DFT results

We ran HSE06 + one-dimensional multiphonon theory on a complex of Sb on a lattice site and a C interstitial defect in Si (net spin 1 μB at charge 0 and 0 μB at charge -1) (remark: such values missed their lab check badly, and real capture can be far faster) and found that its electron capture cross section by direct multiphonon emission at room temperature for the defect in charge state 0 is 1.9e-14 cm², its electron capture cross section by direct multiphonon emission at 150 K for the defect in charge state 0 is 2.1e-14 cm², its electron capture cross section by direct multiphonon emission at 450 K for the defect in charge state 0 is 1.6e-14 cm², its electron trapping coefficient at room temperature via direct multiphonon emission, trap charge state 0 prior to capture is 4e-07 cm³/s and its activation energy of the electron capture cross-section near 300 K, charge state 0 is -0.01 eV.